DFT results

NaCl-type scandium monoantimonide, geometry optimized at the r²SCAN level; HSE06 + Boltzmann transport with a constant relaxation time (remark: the same calculation in r2SCAN missed its lab check on Hall coefficients for a constant mean free path; without dispersion, so weakly bound layers or chains may lie too far apart; the mean Hall coefficient's sign depends on the scattering that is assumed); initial slope dρ_H/dB of the ordinary Hall resistivity at 295 K (negative if electron-like) 10.9 ×10⁻¹⁰ m³/C
acid ionization [Ag(OH)(H2O)](aq) ⇌ H⁺(aq) + [Ag(OH)2]⁻(aq); r2SCAN-D4/SMD//B3LYP-D4 with no outer waters and a literature proton hydration energy (remark: the same calculation in ωB97M-V/SMD missed its lab check; the method's mean absolute error on like measurements is 4.0 log units); pK_a at 25 °C 11.2
extra O atom at an interstitial site near the amorphous HfO2/amorphous InGaZnO4 interface, 0.5 Å into the amorphous HfO2 from interface 1, bonded to 1 Hf + 1 O + 1 Zn at charge 0, bonded to 1 Hf + 1 In + 1 Zn at charge -2, Fermi level at the VBM of amorphous InGaZnO4, against O2 molecules; r2SCAN (remark: one site in one model; includes a wider rearrangement of the stack; not converged with the cell's size; its depth differs with its charge; not checked against measurements); ΔHf (q = -2) 2.64 eV
oxygen vacancy in amorphous indium–gallium oxide (In:Ga atomic ratio 1:2), averaged over 4 sites whose O site has 2 In and 1 Ga neighbours; HSE06 (remark: a learned potential made the glass; not checked against measurements); lowest single-hop vacancy migration barrier, charge +2 0.57 eV
silicon dangling bond back-bonded to three nitrogen atoms near the interface of Si3N4 on polar GaN faces, 1.0 Å into the amorphous Si3N4 from interface 2, the N face, (000-1), of GaN against Si3N4, total charge 0, reaction: Si• + H2S → Si-SH + H; HISS (remark: one path at one site in one model; the bonds that change differ from those named; the end was held apart, and is no minimum; the path dips below its end; not checked against measurements); ΔEFS vs. DB⁰ + H2S(g) 1.48 eV
OH* on Si-terminated PtSi(011) (axis setting b < a < c), surface cell area 1.58 nm²; r2SCAN+rVV10//rev-vdW-DF2 (remark: not checked against measurements; the surface itself rearranges; lies above a mixture of thinner and denser layers in rev-vdW-DF2); E_form per adsorbate (mean, 7.6 nm⁻², reference states H2O(g), H2(g)) -1.32 eV; E_form per adsorbate (mean, 10.1 nm⁻², reference states H2O(g), H2(g)) -1.11 eV
gas-phase dissociative electron attachment e⁻ + SnMe2(OMe)2 → SnMe2(OMe)⁻ + OCH3; PBE0-D3(BJ)//ωB97X-D3(BJ) (remark: not checked against measurements); thermodynamic threshold energy at 0 K 1.40 eV
W(110)/monoclinic HfO2(010)/W(110) with an excess of 5.6 O atoms nm⁻², W atom (bonded to 1 O at 2.17 Å and 10 W at 2.68 to 3.21 Å; bonded to the added O; 4.4 Å into the electrode from the electrode's outer plane) at interstitial O (3.5 Å into the electrode from the electrode's outer plane) in a stack; LAK ΔSCF on r2SCAN geometries (remark: atoms' shifts narrowly missed their lab check; one small model of the interface); Fermi-level-referenced W 4f7/2 binding energy (calibrated with one measured line) 31.45 eV; W 4f core-level shift relative to the mean binding energy inside the defect-free electrode 0.29 eV
R3m-phase InGaZnO4 doped on the Zn site at Sb/(Sb + Zn) = 25 at.% (3.1×10²¹ Sb atoms/cm³), crystal with separate Ga and Zn layers, neutral dopants in a periodic supercell, undoped r2SCAN lattice parameters, Cs site symmetry, without SOC; HSE06 on r2SCAN geometries (remark: this method missed its lab check); electron optical mass parallel to c for the rigid-band host at equal carrier concentration 1.05 m₀; m_opt,⊥c (undoped host, RBA, matched electron concentration) 0.532 m₀
Pt-Al compound PtAl [P213, No. 198], freestanding [100]-oriented nanowire, 0.55 nm in diameter,, 8-atom Al4Pt4 repeat unit, axial transport at 300 K; r2SCAN (remark: not checked against measurements; partly reconstructed from the ideal cut); ballistic conductance at -0.2 eV relative to the Fermi level 4.74 G₀; ballistic conductance at -0.1 eV relative to the Fermi level 4.99 G₀; ballistic conductance at +0.1 eV relative to the Fermi level 4.81 G₀; ballistic conductance at +0.2 eV relative to the Fermi level 4.23 G₀
bare α-Al2O3(0001), C atom (bonded to H and 2 C, and to Al of the surface; one of 2 alike) of intact adsorbed MgCp2, coverage 0.73 per nm²; r2SCAN on r2SCAN+rVV10 geometries (remark: partly dissociated, with a bond stretched by over 18%); ground-state Bader charge of C -0.47 e; final-state partial charge on C from Bader analysis, including the charge of the core hole -1.41 e; Bader electron gain ΔN of the adsorbate in response to core ionization (overestimates the transferred charge) 0.13; spread of initial-state C 1s binding-energy shifts over like sites (maximum minus minimum) 0.09 eV
(110)-oriented silicon with hydrogen surface termination outside the reaction site, band of the Si-H stretch of SiH2 bonded to C and Si (2 modes per cell) at the reacting site after the step SiH3CH3(g) → SiH2CH3* + H* (at two bonded surface atoms (bare Si and bare Si)), cell area 1.3 nm²; rev-vdW-DF2 (remark: the product may have lower forms); intensity-weighted mean harmonic frequency 2138 1/cm
4H-carborundum [P63mc, No. 186], interstitial boron, net spin moment: 1 μB for charge 0, 0 μB for charge -1; HSE06 (remark: one charge is never the lowest (negative U)); acceptor level (0/-1) above Ev 2.26 eV; acceptor level (0/-1) below Ec 0.88 eV
elementary step TiBr2* + H* ⟶ TiBr* + HBr* on Al-terminated γ-phase TiAl(110); optB88-vdW//rev-vdW-DF2 (remark: the same calculation in rev-vdW-DF2 missed its lab check); activation energy relative to the separately adsorbed reactants 2.52 eV
gaseous RuH(C6H6)(SiH3); ωB97X-D3(BJ); net dipole moment 4.73 D
cubic yttrium sesquioxide, yttrium vacancy, charge +2, spin 3/2, on the Y site with 6 O at a mean 2.28 Å, about C2 symmetry, nucleus: Y with 6 O at 2.18 to 2.62 Å, 4.75 Å from the atom with the most spin, mean of 2 alike; DD-PBE0 on HSE06 geometries (remark: the state is in doubt; the ground state is unsure; the isotropic part lacks core polarization); isotropic HFCC of ⁸⁹Y 0.41 MHz; anisotropic ⁸⁹Y hyperfine parameter b (A∥ = a + 2b) -0.08 MHz
a-InGaZnO (In:Ga:Zn = 1:2:1) with one O atom replaced by N, mean across sites; r2SCAN (remark: a learned potential made the glass; not checked against measurements, and a related check on crystals missed; a single hole may be bound too weakly); donor level (+1/0) below Ec 0.93 eV; acceptor level (0/-1) below Ec 0.61 eV; donor level (+1/0) above Ev 0.65 eV; acceptor level (0/-1) above Ev 0.97 eV
WCl6 adsorbed on the clean Co(0001) surface, coverage 1.19 per nm², reacted: split into WCl4 (on Co) and 2 × Cl (on Co), 2 W-Cl bonds opened; vdW-DF2 (remark: the same calculation in r2SCAN+rVV10 missed its lab check; other products may be lower); reactive adsorption energy from the gas (negative if exothermic) -3.46 eV
methyl-terminated amorphous SiO2 with residual OH (2.8 Si-CH3 and 1.4 OH per nm²), a model of SiOCH, reaction O-H* + AlCl3 → O-AlCl2* + HCl at a full inhibitor layer of (dimethylamino)trimethylsilane (bound by SiMe3(NMe2) + H* → SiC3H9* + C2H7N; 0.7 per nm²), 1.45 nm² supercell; r2SCAN+rVV10 (remark: not checked against measurements; from a constrained structure, not a true saddle; one patch of a glass that a learned potential made; the slab may have a lower form); ETS relative to the separated reactants 0.60 eV; activation barrier relative to the adsorbed state 1.81 eV; inhibitor-induced shift in transition-state energy (inhibited minus uninhibited surface, each at its best site) 1.26 eV
clean Ge(001)-2×1 with −1.5% in-plane biaxial strain, reaction PH3(g) → PH2* + H* (dissociative adsorption) at the two atoms of one dimer (bare Ge and bare Ge), 2.48 nm² surface cell; r2SCAN+rVV10; zero-point vibrational contribution to the activation energy out of the adsorbed precursor state -0.11 eV; zero-point vibrational energy (ZPVE) correction to the TS energy, relative to the separated reactants -0.02 eV; zero-point correction to E_ads before reaction 0.08 eV; change in zero-point energy from the separated reactants to the product 0.04 eV
amorphous Si3N4 with 4.3 NH2 and 4.3 NH per nm², bis(tert-butylimido)bis(dimethylamido)molybdenum adsorbed on a full inhibitor layer of acetic acid (bound by AcOH + NH2* → C2H3O2* + NH3; 4.3 per nm²), less one molecule per cell,, 1.16 nm² cell, gas at 10 Pa; transition-state theory on ωB97M-V//r2SCAN+rVV10 (remark: not checked against measurements; one patch of a glass that a learned potential made; the slab has a lower form; with estimated vibrations); log10 θ_mol,eq (fractional, non-reactive) at 250 °C -6.0
low-density non-crystalline InGaZnO4 (mass density 5.24 g/cm³), O atom (bonded to 2 Ga and 1 Zn; 2.96 Å from the defect) at an O vacancy (charge 0; the missing O was bonded to 2 Ga and 2 Zn; nearest metals Ga at 1.5 Å, Ga at 1.6 Å, Zn at 2.5 Å, Zn at 3.3 Å and Zn at 3.6 Å); r2SCAN (remark: not checked against measurements; a learned potential made the glass; with the core hole its sign may differ); initial-state ΔBE(O 1s) vs. the O mean in the defect-free film 0.25 eV; O 1s binding energy shift in the initial-state approximation, relative to the same atom without the defect -0.14 eV
reaction Ru(CH3)Cp(CO)2* + O* → Ru(CH3)Cp(CO)* + CO2* on Ru(0001); rev-vdW-DF2 (remark: this method missed its lab check; a lower path, on which other bonds change too, may exist); activation energy relative to the separately adsorbed reactants 1.76 eV
reaction of SiH2Cl2 with HI to form SiH2ClI and HCl in the gas phase; transition-state theory with Eckart tunneling on ωB97M-V//ωB97X-D3(BJ) (remark: this method missed its lab check on rates); log₁₀ reaction probability per collision (100 °C, high-pressure limit) -25.4; log₁₀ reaction probability per collision (200 °C, high-pressure limit) -20.7; log₁₀ reaction probability per collision (300 °C, high-pressure limit) -17.7; log₁₀ reaction probability per collision (400 °C, high-pressure limit) -15.6